First-principles data

InScAlN$_3$ (indium scandium aluminum nitride) (No. 156), substitutional zinc on the aluminum site (ZnAl), site fraction 1/4
functional: DFT (PBEsol)
remark: doubtful
cell spin magnetic moment: 0.012 μ_B
maximum spin magnetic moment on a single atom: 0.002 μ_B

TaS2, Fe substituting for Ta in a sheet, 1 in 12
functional: r2SCAN meta-GGA
remark: doubtful
N(E) within ~0.4 eV of E$_F$: 0.296 states/eV per atom

In2TeSe (R3m), sheet, 3 layers
functional: PBE+D3(BJ)
remark: doubtful
ionization energy: 4.82 eV

SnGeSi$_4$ (No. 4), neutral germanium-on-silicon antisite (GeSi) (next to 2 Ge and 2 Sn), 24 atoms/cell
functional: HSE06@PBE
calculated largest eigenvalue gap in the neighborhood of the Fermi level: 0.965 eV
calculated gap between the highest occupied and lowest unoccupied levels: 0.965 eV

W$_2$S$_3$Se (No. 8), atomically thin sheet, 5 layers thick
functional: DFT (PBE)
calculated band gap: 0.00 eV

Ga$_6$P$_5$As (No. 8), substitutional silicon on the gallium site (SiGa) (site 5 of 6), site fraction 1/18
functional: DFT-LDA
calculated largest eigenvalue gap in the neighborhood of the Fermi level: 0.446 eV
calculated gap between the highest occupied and lowest unoccupied levels: 0.000 eV

TaWO$_4$ (tantalum tungsten oxide) (No. 65), (100) facet, film 10.5 angstroms in thickness
functional: DFT (PBE)
remark: doubtful: it includes the strain energy of another functional's geometry
surface energy per unit area: 1.49 J/m2

MgAl$_2$S$_2$Se$_2$ (No. 109), substitutional chlorine on the sulfur site (ClS), 25% Cl-doped
functional: DFT (PBEsol)
lattice parameter along the a axis: 7.397 Å
unit-cell parameter c: 10.58 Å
average distance from the dopant site to its 4 nearest neighbors: 2.666 Å
change in average atomic volume: 1.778 %